Crystal & Case & Method & Remark & Result \\
\hline
thermal ALD of RuAl on Al/Ru-terminated RuAl(110) from RuCp2, then AlH3(N(CH3)3) & doses: 10 Pa for 2 s then 100 Pa for 10 s, with 5 s purges & a mean-field microkinetic model on optB88-vdW//rev-vdW-DF2 (worse than guessing on published processes) & this model missed its lab check; the model has no sink for the precursor's carbon, so any that stays limits growth; the cycles deposit an excess of the co-reactant's metal, with solid C favoured; the co-reactant alone keeps depositing its own metal & net areal density of Al atoms added per cycle at 300 °C 1.2e+07 atoms/nm²; net areal density of Ru atoms added per cycle at 300 °C 0.088 atoms/nm²; net areal density of Al atoms added per cycle at 400 °C 1.1e+07 atoms/nm²; net areal density of Ru atoms added per cycle at 400 °C 0.00 atoms/nm² \\
thermal ALD of Ni2Al3 on Al-terminated Ni2Al3(10-11) from Ni(dmap)2, then Al(C2H5)3 & doses: 10 Pa for 2 s then 100 Pa for 10 s, with 5 s purges, dmap: 1-dimethylamino-2-propoxide & a mean-field microkinetic model on rev-vdW-DF2 (worse than guessing on published processes) & this model missed its lab check; growth from the precursor alone may be false; the precursor already loosens a ligand as it lands; the model has no sink for the precursor's carbon, so any that stays limits growth; saturation is unsure, as dense layers rebuild the surface; growth, with solid C favoured; the amount may depend on the film's assumed reach; the co-reactant alone keeps depositing its own metal & net areal density of Al atoms added per cycle at 200 °C 2.0 atoms/nm²; net areal density of Ni atoms added per cycle at 200 °C 1.4 atoms/nm² \\
thermal ALD of NiAl on Al-terminated NiAl(100) from Ni(CO)4, then Al(CH3)2Cl, then H2 & doses: 10 Pa for 2 s then 100 Pa for 10 s then 100 Pa for 10 s, with 5 s purges & a mean-field microkinetic model on RPBE//rev-vdW-DF2 (worse than guessing on published processes) & this model missed its lab check; growth from the precursor alone may be false; the model has no sink for the precursor's carbon, so any that stays limits growth; saturation is unsure, as dense layers rebuild the surface; no growth of NiAl, with solid C favoured; that may be false, as this functional puts deposition too far uphill & net areal density of Al atoms added per cycle at 100 °C 0.00 atoms/nm²; net areal density of Ni atoms added per cycle at 100 °C 0.00 atoms/nm²; net areal density of Al atoms added per cycle at 200 °C 0.0076 atoms/nm²; net areal density of Ni atoms added per cycle at 200 °C 0.00 atoms/nm² \\
thermal ALD of CuAl on Al/Cu-terminated η2-CuAl(001) (axes b < c < a) from [CuI]3, then Al(CH3)3 & doses: 10 Pa for 2 s then 100 Pa for 10 s, with 5 s purges & a mean-field microkinetic model on r2SCAN+rVV10//rev-vdW-DF2 (worse than guessing on published processes) & this model missed its lab check; growth may be false or begin too cold, as the functionals may put it too far downhill; growth from the precursor alone may be false; saturation is unsure, as dense layers rebuild the surface; unlimited, CVD-like growth from an endless supply of gas, off the film's composition, with solid CuI favoured & net areal density of Al atoms added per cycle at 200 °C 0.0083 atoms/nm²; net areal density of Cu atoms added per cycle at 200 °C 50 atoms/nm² \\
thermal ALD of ZrAl3 on Al-terminated D023-ZrAl3(110) from Zr(N(CH3)2)3Cp, then Al(CH3)3 & doses: 10 Pa for 2 s then 100 Pa for 10 s, with 5 s purges & a mean-field microkinetic model on optB88-vdW//rev-vdW-DF2 (worse than guessing on published processes) & this model missed its lab check; the model has no sink for the precursor's carbon, so any that stays limits growth; no growth of ZrAl3, with solid AlN favoured; that may be false, as this functional puts deposition too far uphill & net areal density of Al atoms added per cycle at 300 °C 0.0060 atoms/nm²; net areal density of Zr atoms added per cycle at 300 °C 0.00 atoms/nm² \\
thermal atomic layer deposition of Al3Sc on Al/Sc-terminated Al3Sc(111) using Sc(Me-amd)3 followed by Al(CH3)3 and then H2 & doses: 10 Pa for 2 s then 100 Pa for 10 s then 100 Pa for 10 s, with 5 s purges, Me-amd: N,N'-dimethylacetamidinate & a mean-field microkinetic model on optB88-vdW//rev-vdW-DF2 (worse than guessing on published processes) & this model missed its lab check; the precursor already loosens a ligand as it lands; the model has no sink for the precursor's carbon, so any that stays limits growth; saturation is unsure, as dense layers rebuild the surface; no growth of Al3Sc, with solid AlN favoured; that may be false, as this functional puts deposition too far uphill; not yet steady & net areal density of Al atoms added per cycle at 200 °C 0.00 atoms/nm² \\
thermal ALD of Al3Ti on Al-terminated Al3Ti(110) from Ti(N(CH3)2)3Cp, then Al(N(CH3)2)3, then H2 & doses: 10 Pa for 2 s then 100 Pa for 10 s then 100 Pa for 10 s, with 5 s purges & a mean-field microkinetic model on r2SCAN+rVV10//rev-vdW-DF2 (worse than guessing on published processes) & this model missed its lab check; the model has no sink for the precursor's carbon, so any that stays limits growth; saturation is unsure, as dense layers rebuild the surface; the cycles deposit an excess of the co-reactant's metal, with solid AlN favoured; not yet steady & net areal density of Al atoms added per cycle at 300 °C 1.5 atoms/nm²; net areal density of Al atoms added per cycle at 400 °C 1.0 atoms/nm² \\
thermal ALD of TiAl on Al-terminated γ-TiAl(110) from Ti(N(CH3)2)2Cl2, then Al(C2H5)3 & doses: 10 Pa for 2 s then 100 Pa for 10 s, with 5 s purges & a mean-field microkinetic model on optB88-vdW//rev-vdW-DF2 (worse than guessing on published processes) & this model missed its lab check; growth from the precursor alone may be false; the model has no sink for the precursor's carbon, so any that stays limits growth; saturation is unsure, as dense layers rebuild the surface; the cycles deposit an excess of the co-reactant's metal, with solid AlN favoured; the co-reactant alone keeps depositing its own metal & net areal density of Al atoms added per cycle at 400 °C 19 atoms/nm²; net areal density of Ti atoms added per cycle at 400 °C 0.00 atoms/nm² \\
thermal ALD of Al3Ta on Al-terminated Al3Ta(110) using Ta((CH3)3CN)(N(CH3)2)3 followed by Al(C2H5)3 & doses: 10 Pa for 2 s then 100 Pa for 10 s, with 5 s purges & a mean-field microkinetic model on rev-vdW-DF2 (worse than guessing on published processes) & this model missed its lab check; growth from the precursor alone may be false; the model has no sink for the precursor's carbon, so any that stays limits growth; saturation is unsure, as dense layers rebuild the surface; the cycles deposit an excess of the co-reactant's metal, with solid AlN favoured; the co-reactant alone keeps depositing its own metal; not yet steady & net areal density of Al atoms added per cycle at 300 °C 18 atoms/nm²; net areal density of Ta atoms added per cycle at 300 °C 0.049 atoms/nm² \\
thermal-mode ALD of CoAl, step 1 CoH(PF3)4, step 2 Al(CH3)2Cl, step 3 H2, on the CoAl(110) growth surface with both Al and Co in the terminating layer & doses: 10 Pa for 2 s then 100 Pa for 10 s then 100 Pa for 10 s, with 5 s purges & a mean-field microkinetic model on rev-vdW-DF2 (worse than guessing on published processes) & this model missed its lab check; growth from the precursor alone may be false; no growth of CoAl, with solid AlF3 favoured; that may be false, as this functional puts deposition too far uphill & net areal density of Al atoms added per cycle at 100 °C 0.00 atoms/nm² \\
thermal ALD of IrAl on Al/Ir-terminated IrAl(110) from Ir(acac)3, then Al(CH3CH(CH2)CH3)3 & doses: 10 Pa for 2 s then 100 Pa for 10 s, with 5 s purges, acac: acetylacetonate & a mean-field microkinetic model on rev-vdW-DF2 (worse than guessing on published processes) & this model missed its lab check; the model has no sink for the precursor's carbon, so any that stays limits growth; no growth of IrAl, with solid C favoured; that may be false, as this functional puts deposition too far uphill & net areal density of Al atoms added per cycle at 300 °C 0.00 atoms/nm²; net areal density of Ir atoms added per cycle at 300 °C 0.00 atoms/nm² \\